First-principles data

r2SCAN+U gives V2Y2CaO8 (P-421m, No. 113) a calculated minimum vertical gap between the valence and conduction bands of 1.55 eV.
r2SCAN+rVV10 gives RbBr2 (I4/mmm, No. 139) a crystal density of 3.56 g cm⁻³, an energy above the lowest-energy combination of other phases of 30 meV per atom and an energy of cohesion of 2.61 eV/atom.
vdW-DF-cx predicts that MgBa2I6 (P-3, No. 147) has a crystal density of 5.24 g cm⁻³ and an energy above the lowest-energy combination of other phases of 45 meV per atom.
DFT (r2SCAN) gives KAsO2 (Ibam, No. 72) an electronic part of the relative permittivity at the r²SCAN level of 3.03.
DFT (PBE) gives LaHfIr (P4/nmm) a crystal density of 11.38 g cm⁻³, an energy of cohesion of 6.69 eV/atom and a total DOS at the Fermi energy of 1.21 per eV per atom.
r2SCAN+rVV10 gives HgCs2Cl4 (Ama2, No. 40) an enthalpy of formation of -1.7 eV/atom.
r2SCAN+rVV10 predicts that UAsS (I4/mmm, No. 139) has an enthalpy of formation of -1.4 eV/atom.
r2SCAN+rVV10 gives KInSn2S6 (C2/m) a cell volume per atom of 24 Å3/atom.
r2SCAN+rVV10 predicts that CrSeBr (Pmmn) (remark: the magnetic order is undecided) has a maximum on-site magnetic moment of 2.91 Bohr magnetons, a magnetization of 0.49 T and a min(E_non-FM) − E_FM of 0.0 meV per magnetic atom.
DFT (r2SCAN) predicts that B33 NiZr (Cmcm, No. 63) has a crystal density of 7.52 g cm⁻³, an energy above the lowest-energy combination of other phases of -68 meV per atom, an energy of cohesion of 5.63 eV/atom and a total DOS at the Fermi energy of 0.49 per eV per atom. In the lab, it shows a cohesive energy of 5.88 eV per atom (B33 (CrB type)).
DFT (r2SCAN) gives Co2FeMn (Fm-3m, No. 225) a maximum on-site magnetic moment of 3.15 Bohr magnetons, a magnetization of 2.31 T, a magnitude of the spin polarization at the Fermi level of 21 % and a min(E_non-FM) − E_FM of 259.9 meV per magnetic atom.
HSEsol gives LiSrSF (P4/nmm) a calculated electronic band gap of 4.6 eV.